First-principles data

- shorted capacitor of tetragonal (P4mm) PbTiO₃ (001) on SrO-ended SrRuO₃(001) and under Ir(001), 17 cation planes thick, ending in TiO2, cubic perovskite SrRuO3 and fcc Ir strained to fit the film, abrupt single-domain model, polarized away from the top interface, at the interface that the polarization points toward: r2SCAN+rVV10 (remark: not checked against measurements) number of contacts per unit area between film Ti and electrode O atoms 6.6 per nm², minimum Ti(film)–O(electrode) interatomic distance d_min 1.80 Å, mean contact distance between the film's titanium and the electrode's oxygen atoms 1.80 Å, number of contacts per unit area between film O and electrode Sr atoms 26.6 per nm², minimum O(film)–Sr(electrode) interatomic distance d_min 2.99 Å, mean contact distance between the film's oxygen and the electrode's strontium atoms 2.99 Å